DFT results

Task: estimate the r2SCAN result for neutral interstitial N in ScPd5In2 in I4/mmm (32 atoms per supercell, pure elements as reference).
Answer: formation energy 0.9 eV

Q: What does SevenNet-0 (machine-learned potential) give for a neutral Pd-site vacancy (next to 7 Au, 1 In and 4 Pd) in Pd6Au5In in Immm (36 atoms per supercell, pure elements as reference)?
A: The formation energy is 0.8 eV.

Task: estimate the SevenNet-l3i5+D3(BJ) (machine-learned potential) result for neutral interstitial Cu in In3Al4AsSb6 in R3m (42 atoms per supercell, pure elements as reference).
Answer: formation energy 0.9 eV

Q: What does PET-MAD-S 1.6 (machine-learned potential) give for a neutral Mg-site vacancy (next to 2 Al, 8 Mg and 2 Zn) in Mg6ZnAl in C2/m (32 atoms per supercell, pure elements as reference)?
A: The formation energy is 0.8 eV.

Q: What does PET-MAD-S 1.6 (machine-learned potential) give for a neutral Te vacancy (site 4 of 9) in InSb5Te9 in P3m1 (45-atom cell, from the pure elements) (remark: doubtful: it includes the strain energy of another functional's geometry)?
A: The formation energy is 1.5 eV.

Q: What does BEEF-vdW give for a neutral Sn-site vacancy in Ag3Sn in I4/mmm (32-atom host supercell, Ag-rich regime) (remark: doubtful: it includes the strain energy of another functional's geometry)?
A: The formation energy is 0.5 eV.

Task: estimate the PET-OMAD-S (machine-learned potential) result for a neutral Ba antisite on the Ca site in BaCaZnIn in F-43m (32 atoms per supercell, pure elements as reference).
Answer: formation energy 0.2 eV

Task: estimate the N12 result for a neutral Zn interstitial in LaIr3Zn2 in P6/mmm (36 atoms per supercell, pure elements as reference) (remark: doubtful: it includes the strain energy of another functional's geometry).
Answer: formation energy -0.5 eV

Q: What does r2SCAN+D3(BJ) give for a neutral O interstitial in Pd6Cu2Ge in P-62m (27-atom cell, from the pure elements) (remark: doubtful: it includes the strain energy of another functional's geometry)?
A: The formation energy is -0.1 eV.

Q: What does r2SCAN give for a neutral Ge-site vacancy (site 2 of 3) in Sr2Rh3PdGe4 in P-4m2 (30 atoms per supercell, pure elements as reference)?
A: The formation energy is 1.5 eV.

Task: estimate the PBEsol result for a neutral Cs vacancy in CsBeBr3 in C2/m (40-atom cell, from the pure elements).
Answer: formation energy 5.0 eV

Task: estimate the r2SCAN+SOC result for a neutral Na-site vacancy in NaAuPbTe2 in P-1 (30 atoms per supercell, pure elements as reference) (remark: doubtful: it includes the strain energy of another functional's geometry).
Answer: formation energy 2.4 eV